Computed values

| crystal | symmetry | system | functional | remark | result |
|---|---|---|---|---|---|
| InZn$_{3}$Ca | I4mm, No. 107 | on the lattice of BaZn3In | SevenNet-l3i5 (machine-learned potential) | without LO-TO splitting | top zone-centre optical mode 127 cm^-1 |
| Ni$_{2}$Pt$_{5}$Co | I4/mmm, No. 139 | - | EAM (force field) | - | volume per atom 13.3 Å3/atom |
| Mo$_{3}$Ti | P4/mmm, No. 123 | - | r2SCAN | - | formation energy per atom -0.10 eV/atom |
| Cu$_{3}$YB$_{2}$ | P6/mmm, No. 191 | - | r2SCAN-L | - | volume per atom 12.0 Å3/atom |